First-principles data

Formula & Functional & Height of the platinum atom over the uppermost atoms of the pristine surface [angstrom] & off-site displacement of Pt [angstrom] & Nearest-neighbor Pt–Cu distance [angstrom] & Bader net atomic charge Q(Pt) [e] & Largest atomic displacement in the host lattice [angstrom] \\
\hline
Pt-doped Cu(100) (one substitutional Pt in the topmost layer) & rev-vdW-DF2 & 0.10 & 0.10 & 2.58 & -0.59 & 0.07 \\